Calculated properties

Crystal, Space group, Functional, Remark, Result, measured
monoclinic BeCd3S2Te2, No. 8, GGA-PBEsol, -, shear modulus (Hill average) 17.35 GPa; Young's modulus (Hill average) 46.92 GPa; Poisson's ratio (Hill average) 0.352; longitudinal speed of sound in a polycrystal 3.759 km/s; transverse speed of sound in a polycrystal 1.797 km/s, -
AlNbO4, I-4m2, PET-OMat-S (machine-learned potential), -, shear modulus (Hill average) 62.12 GPa; Young's modulus (Hill average) 166.1 GPa; elastic constant C11 330.1 GPa; elastic constant C12 112.4 GPa; elastic constant C13 114.1 GPa; elastic constant C33 216.9 GPa, -
K2Mg2PAs, P4mm, PET-OMAD-S (machine-learned potential), -, shear modulus (Hill average) 19.45 GPa; Young's modulus (Hill average) 47.55 GPa; elastic constant C11 67.80 GPa; elastic constant C12 8.53 GPa; elastic constant C13 16.23 GPa; elastic constant C33 42.51 GPa, -
tetragonal TiRuCu, No. 107, PET-MAD-S 1.6 (machine-learned potential), -, shear modulus (Hill average) 68.52 GPa; Young's modulus (Hill average) 180.0 GPa; elastic constant C11 237.4 GPa; elastic constant C12 145.1 GPa; elastic constant C13 117.8 GPa; elastic constant C33 217.8 GPa, -
In3Ga2AlSb6, P3m1, PET-MAD-S 1.6 (machine-learned potential), -, shear modulus (Hill average) 24.47 GPa; Young's modulus (Hill average) 62.30 GPa; elastic constant C11 80.83 GPa; elastic constant C12 30.67 GPa; elastic constant C13 23.37 GPa; elastic constant C33 95.52 GPa, -
cubic AgBa2ReO6, No. 225, GGA-PBEsol, -, shear modulus (Hill average) 24.46 GPa; Young's modulus (Hill average) 68.20 GPa; elastic constant C11 152.4 GPa; elastic constant C12 85.01 GPa; elastic constant C44 19.71 GPa; Poisson's ratio (Hill average) 0.394, -
half-Heusler TiNiSn, -, GGA-PBEsol, -, shear modulus (Hill average) 73.88 GPa; Young's modulus (Hill average) 188.1 GPa; elastic constant C11 244.0 GPa; elastic constant C12 85.23 GPa; elastic constant C44 70.42 GPa, "shear modulus = 67.5 GPa (half-Heusler, isotropic polycrystal, printed as c44, RUS), Young's modulus = 171.6 GPa (half-Heusler, polycrystal, RUS)"
orthorhombic AgCu, No. 51, EAM (force field), -, shear modulus (Hill average) 28.54 GPa; Young's modulus (Hill average) 79.04 GPa; Poisson's ratio (Hill average) 0.385; longitudinal speed of sound in a polycrystal 3.992 km/s; transverse speed of sound in a polycrystal 1.729 km/s; elastic Debye temperature 236.3 K, -
cubic Ce3CrN, No. 221, r2SCAN meta-GGA, doubtful, shear modulus (Hill average) 28.51 GPa; Young's modulus (Hill average) 64.70 GPa; elastic constant C11 66.90 GPa; elastic constant C12 10.86 GPa; elastic constant C44 28.83 GPa; Poisson's ratio (Hill average) 0.135, -
rhombohedral MgLa2SiO6, No. 148, GGA-PBEsol, doubtful: two programs disagree under PBEsol, shear modulus (Hill average) 67.29 GPa; Young's modulus (Hill average) 179.1 GPa; elastic constant C12 155.1 GPa; Poisson's ratio (Hill average) 0.331; longitudinal speed of sound in a polycrystal 6.412 km/s; transverse speed of sound in a polycrystal 3.225 km/s, -
ZrNb2W3, P4/mmm, PET-MAD-S 1.6 (machine-learned potential), -, shear modulus (Hill average) 48.83 GPa; Young's modulus (Hill average) 133.2 GPa; elastic constant C11 227.1 GPa; elastic constant C12 136.4 GPa; elastic constant C13 121.2 GPa; elastic constant C33 250.7 GPa, -
tetragonal Ta2Ir, No. 140, PET-OMat-S (machine-learned potential), -, shear modulus (Hill average) 70.35 GPa; Young's modulus (Hill average) 191.8 GPa; elastic constant C11 329.9 GPa; elastic constant C12 228.6 GPa; elastic constant C13 137.7 GPa; elastic constant C33 440.1 GPa, -
orthorhombic Y2ZrO5, No. 63, SevenNet-0 (machine-learned potential), -, shear modulus (Hill average) 58.84 GPa; Young's modulus (Hill average) 155.0 GPa; Poisson's ratio (Hill average) 0.317; longitudinal speed of sound in a polycrystal 6.629 km/s; transverse speed of sound in a polycrystal 3.431 km/s; elastic Debye temperature 469.0 K, -
orthorhombic HfPbGe2O8, No. 35, PET-MAD-S 1.6 (machine-learned potential), -, shear modulus (Hill average) 100.6 GPa; Young's modulus (Hill average) 259.3 GPa; Poisson's ratio (Hill average) 0.289; longitudinal speed of sound in a polycrystal 6.452 km/s; transverse speed of sound in a polycrystal 3.516 km/s; elastic Debye temperature 521.8 K, -
orthorhombic ordered RbIn0.5Ga0.5H2, No. 38, PET-OMAD-S+D3(BJ) (machine-learned potential), -, shear modulus (Hill average) 9.60 GPa; Young's modulus (Hill average) 24.58 GPa; Poisson's ratio (Hill average) 0.280; longitudinal speed of sound in a polycrystal 2.887 km/s; transverse speed of sound in a polycrystal 1.595 km/s; elastic Debye temperature 195.7 K, -
monoclinic ordered CuTlS0.5Te1.5, No. 5, MACE-MPA-0 (machine-learned potential), -, shear modulus (Hill average) 12.64 GPa; Young's modulus (Hill average) 34.25 GPa; Poisson's ratio (Hill average) 0.354; longitudinal speed of sound in a polycrystal 2.908 km/s; transverse speed of sound in a polycrystal 1.381 km/s; elastic Debye temperature 149.2 K, -
cubic PtGe2, No. 225, MACE-MPA-0 (machine-learned potential), -, shear modulus (Hill average) 29.26 GPa; Young's modulus (Hill average) 81.14 GPa; elastic constant C11 158.6 GPa; elastic constant C12 99.73 GPa; elastic constant C44 29.14 GPa; Poisson's ratio (Hill average) 0.387, -
Ag2ZnSiS4, I-4, PET-OMAD-S (machine-learned potential), -, shear modulus (Hill average) 20.61 GPa; Young's modulus (Hill average) 56.34 GPa; elastic constant C11 92.50 GPa; elastic constant C12 64.24 GPa; elastic constant C13 60.48 GPa; elastic constant C33 83.13 GPa, -
orthorhombic ordered Cd0.75Hg0.25S0.75Te0.25, No. 25, PET-MAD-S 1.6 (machine-learned potential), -, shear modulus (Hill average) 16.08 GPa; Young's modulus (Hill average) 43.82 GPa; Poisson's ratio (Hill average) 0.362; longitudinal speed of sound in a polycrystal 3.615 km/s; transverse speed of sound in a polycrystal 1.680 km/s; elastic Debye temperature 186.1 K, -
monoclinic Ca3In2As4, No. 12, GGA-PBEsol, -, shear modulus (Hill average) 22.18 GPa; Young's modulus (Hill average) 55.05 GPa; highest zone-centre vibration of the computed cell 228.8 cm⁻¹; Poisson's ratio (Hill average) 0.241; longitudinal speed of sound in a polycrystal 3.838 km/s; transverse speed of sound in a polycrystal 2.242 km/s, -
W2InGaO8, Imm2, SevenNet-l3i5 (machine-learned potential), -, shear modulus (Hill average) 69.59 GPa; Young's modulus (Hill average) 185.5 GPa; Poisson's ratio (Hill average) 0.333; longitudinal speed of sound in a polycrystal 5.945 km/s; transverse speed of sound in a polycrystal 2.974 km/s; elastic Debye temperature 434.3 K, -
rhombohedral Sc3SbSe2Te4, No. 160, SevenNet-l3i5+D3(BJ) (machine-learned potential), -, shear modulus (Hill average) 18.70 GPa; Young's modulus (Hill average) 48.34 GPa; elastic constant C11 70.55 GPa; elastic constant C12 24.33 GPa; elastic constant C13 26.24 GPa; elastic constant C33 56.12 GPa, -
Cu3VSe3Te, R3m, PET-OMAD-S+D3(BJ) (machine-learned potential), -, shear modulus (Hill average) 22.87 GPa; Young's modulus (Hill average) 58.71 GPa; elastic constant C11 69.59 GPa; elastic constant C12 26.74 GPa; elastic constant C13 34.11 GPa; elastic constant C33 80.86 GPa, -
orthorhombic Y4SeS3Cl4, No. 42, MACE-MPA-0+D3(BJ) (machine-learned potential), -, shear modulus (Hill average) 15.71 GPa; Young's modulus (Hill average) 39.48 GPa; highest zone-centre vibration of the computed cell 332.9 cm⁻¹; energy of mixing from YSCl and YSeCl in the Pmmn structure 2.852 meV/atom; Poisson's ratio (Hill average) 0.256, -
HfSiSe, P4/nmm, GGA-PBEsol, -, shear modulus (Hill average) 84.85 GPa; Young's modulus (Hill average) 207.5 GPa; elastic constant C11 239.1 GPa; elastic constant C12 80.07 GPa; elastic constant C13 87.04 GPa; elastic constant C33 157.1 GPa, -
ScNbO4, C2/c, GGA-PBEsol, -, shear modulus (Hill average) 55.47 GPa; Young's modulus (Hill average) 149.5 GPa; highest zone-centre vibration of the computed cell 794.0 cm⁻¹; Poisson's ratio (Hill average) 0.347; longitudinal speed of sound in a polycrystal 6.774 km/s; transverse speed of sound in a polycrystal 3.275 km/s, -
MnAlSi, I4mm, GGA-PBEsol, -, shear modulus (Hill average) 144.6 GPa; Young's modulus (Hill average) 343.0 GPa; elastic constant C11 333.2 GPa; elastic constant C12 109.0 GPa; elastic constant C13 116.4 GPa, -
tetragonal HfGaS, No. 129, PET-OMAD-S (machine-learned potential), -, shear modulus (Hill average) 60.09 GPa; Young's modulus (Hill average) 155.8 GPa; elastic constant C11 186.7 GPa; elastic constant C12 139.5 GPa; elastic constant C13 65.34 GPa; elastic constant C33 237.0 GPa, -
NbVAl, Imma, PET-OMat-S (machine-learned potential), -, shear modulus (Hill average) 76.99 GPa; Young's modulus (Hill average) 197.9 GPa; Poisson's ratio (Hill average) 0.285; longitudinal speed of sound in a polycrystal 6.541 km/s; transverse speed of sound in a polycrystal 3.585 km/s; elastic Debye temperature 474.4 K, -
KHCl2, R-3m, GGA-PBEsol, -, shear modulus (Hill average) 2.20 GPa; Young's modulus (Hill average) 6.24 GPa; elastic constant C11 14.40 GPa; elastic constant C12 9.41 GPa; elastic constant C13 10.88 GPa, -
rhombohedral K3InCl6, No. 148, BLYP, -, shear modulus (Hill average) 6.31 GPa; Young's modulus (Hill average) 16.38 GPa; elastic constant C11 23.76 GPa; elastic constant C12 10.76 GPa; elastic constant C13 8.19 GPa; elastic constant C33 20.44 GPa, -
cubic KTaF6, No. 225, PBEsol+D3(BJ)-ATM, -, shear modulus (Hill average) 5.80 GPa; Young's modulus (Hill average) 15.67 GPa; elastic constant C11 47.33 GPa; elastic constant C12 2.62 GPa; elastic constant C44 1.20 GPa, -